AgPdSc (space group Cmcm), +1.5% shear strain between [010] and [100] by DFT-HSE06 -> theoretical energy gap 0.00 eV
Al₆As₅Sb (space group P4̄m2) by TM -> theoretical energy gap 1.07 eV
CuV₃N (space group Pm3̄m), on the lattice of Co3CuN by DFT-PBEsol -> theoretical energy gap 0.00 eV
GaInAlBAs₄ (space group Pm), at 6 GPa by DFT-HSE06 -> theoretical energy gap 1.00 eV
TiHf₂Se₄Te₂ (space group P3m1) by r2SCAN+D3(BJ) -> theoretical energy gap 0.00 eV
SnGeBi₂Te₅ (space group R3m), +1.6% uniaxial strain along [1-100] by DFT-HSE06 -> theoretical energy gap 0.35 eV
Ag₃LiNa₂C₆ (space group R32) by DFT (LDA) -> theoretical energy gap 1.64 eV
NiCuTe (space group F-43m), -1% biaxial strain in the (001) plane by HISS+SOC -> theoretical energy gap 0.00 eV
PtSnTiS₆ (space group P3m1), on the lattice of TiSnPtSe6 by HSE06+D3(BJ) -> theoretical energy gap 0.99 eV
ordered Ba₀.₅Sr₀.₅PbO₃ (space group Imm2) by HISS -> theoretical energy gap 1.33 eV
Al₆Si₅ (space group R3̄c), -1.6% biaxial strain in the (0001) plane by DD-RSH-CAM -> theoretical energy gap 0.58 eV
ordered Mg₀.₂Hg₀.₈Te (space group I4̄m2) by DFT-r2SCAN (remark: doubtful: the gap is so narrow that the bands may be crossed or inverted) -> theoretical energy gap 0.08 eV
ordered HgS₀.₅Se₀.₂₅Te₀.₂₅ (space group C2/m) by TM -> theoretical energy gap 0.00 eV
Sr₃Sb₂O₈ (space group R3̄m) by DFT-r2SCAN -> theoretical energy gap 3.44 eV
PtNiV₁₀ (space group P1̄) by BLYP -> theoretical energy gap 0.00 eV
Hg₂MgSe₃ (space group P6₃mc), on the lattice of MgCd2Se3 by GW (G0W0 from r2SCAN) -> theoretical energy gap 0.56 eV
GaFe₃Si₂ (space group P4/mmm) by HISS -> theoretical energy gap 0.00 eV
half-Heusler RuNbSb (space group F4̄3m), -3.6% biaxial strain in the (001) plane, other dimensions held by WC -> theoretical energy gap 0.22 eV
thortveitite-type In₂Ge₂O₇ by DFT (LDA) -> theoretical energy gap 2.00 eV; vs lab value: band gap = 4.43 eV
Zr₂ScN₃ (space group C2/m) by HISS -> theoretical energy gap 0.00 eV
SrAs₂O₆ (space group P3̄1m) by DD-r2SCANH -> theoretical energy gap 7.26 eV
Co₂RuNb (space group P4/mmm), on the lattice of VRuCo2 by DFT-HSE06 -> theoretical energy gap 0.00 eV
AlTlLi₂Se₄ (space group I4̄), -1% biaxial strain in the (001) plane by DD-PBE0 -> theoretical energy gap 2.53 eV
HgPb₃S₄ (space group P4/mmm) by DFT-r2SCAN -> theoretical energy gap 0.00 eV
Ba4Hf3O10 (space group I4/mmm), at 2 GPa by r2SCAN0 -> theoretical energy gap 6.30 eV
ordered Zn₀.₂₅Cd₀.₇₅S₀.₂₅Se₀.₅Te₀.₂₅ (space group Cm) by TASK -> theoretical energy gap 1.79 eV
RhTiLiGe (space group F4̄3m) by LMBJ -> theoretical energy gap 1.21 eV
Mg₃SSeTe (space group Cm) by DFT-r2SCAN -> theoretical energy gap 2.62 eV
VP (space group Cmcm) by TM -> theoretical energy gap 0.00 eV
Pt₂HfCa (space group P4/mmm), on the lattice of CaHfNi2 by DFT-HSE06 -> theoretical energy gap 0.00 eV
Al₃Sr₂Ge (space group R3̄m) by rSCAN -> theoretical energy gap 0.00 eV
ordered In₀.₅Al₀.₅P (space group P4̄m2), +1% biaxial strain in the (110) plane by DD-RSH-CAM -> theoretical energy gap 2.16 eV; vs lab value: In0.5Al0.5P (alloy, F-43m): smallest direct gap = 2.61 eV (film, 6e+17 carriers per cm³, p-type cladding layer in laser structure, photoreflectance)